Calculated properties

- monoclinic zirconium oxide, Mg-F pair (Mg_Zr–Fᵢ): HSE06 hybrid DFT (remark: Mg_Zr–F_i(-1) can rearrange into a lower defect; Mg_Zr–F_i can rearrange into a lower defect) metastable ε(-/2-) − Ev 2.33 eV, metastable Ec − ε(-/2-) 2.88 eV
- body-centered cubic tantalum metal, Ir at infinite dilution: r2SCAN meta-GGA (remark: it replaces Ta) solution enthalpy referenced to the pure solute element -2.08 eV, enthalpy of dissolution per solute atom at saturation 0.09 eV, misfit volume ΔV -5.9 Å³ per solute atom, binding energy Eb of the most strongly bound adjacent solute–vacancy pair 0.34 eV
- KNH2SO3 (Pbcm), (100) surface, ending in O over S: r2SCAN meta-GGA offset of occupied surface levels above the VB edge 0.40 eV, depth of empty surface states below the conduction band minimum 0.24 eV, mean in-plane tensile surface stress 0.0 N/m
- trigonal Sr₂Co₃ (#164): r2SCAN+rVV10 layer thickness between outermost atomic planes 5.01 Å, relaxation strain of the exfoliated layer 0.4 %, center-to-center distance between adjacent layers in the bulk 8.93 Å, shortest interlayer contact 4.49 Å
- (101)-oriented tetragonal Hf₂GaSb₃ surface (#115), terminated by Sb over Ga and, on the other side, terminated by Sb over Sb and 2 Hf: r2SCAN meta-GGA surface energy γ̄ (mean of top and bottom surfaces) 1.13 J/m^2, average of the principal surface stresses (mean of both faces, tension positive) 1.4 N/m
- 3C-silicon carbide, C-site Ge (Ge_C): r2SCAN with HSE06 band edges (remark: further charges may be stable) emission FWHM at room temperature for electron capture in charge state +1 0.39 eV
- hexagonal InAlO₃ (#194), In-site Mg (Mg_In): r2SCAN with HSE06 band edges (remark: further charges may be stable) ε(0/-) − Ev 1.08 eV, Ec − ε(0/-) 2.98 eV
- Bi2Si3O9 (P63/m), interstitial Bi: r2SCAN with HSE06 band edges (remark: further charges may be stable) number of unpaired electrons per defect of charge +3 0.00, number of unpaired electrons per defect of charge +2 1, number of unpaired electrons per defect of charge +1 0.00, number of unpaired electrons per defect of charge -1 0.00, number of unpaired electrons per defect of charge -2 1
- tetragonal AgCuHgGeS₄ (#82), vacancy on the Cu sublattice (V_Cu), in the growth limit that most favours this defect: r2SCAN with HSE06 band edges formation energy at the VBM for charge state 0 0.92 eV, formation energy at the VBM for charge state -1 0.96 eV
- (10-14)-oriented rhombohedral GaMoF₆ surface (#148), terminated by F over F and GaMoF₂, from the bulk band edges: HSE06 hybrid DFT conduction band minimum below the vacuum level 3.78 eV
- LaAlSi2 (P-3m1), (10-11) surface, ending in Si over Al: r2SCAN meta-GGA γ_surf 0.86 J/m^2
- (11-2)-oriented monoclinic Cu₂CdGeSeS₃ surface (#8), terminated by Cu over S, from the bulk band edges: HSE06 hybrid DFT conduction band minimum below the vacuum level 4.39 eV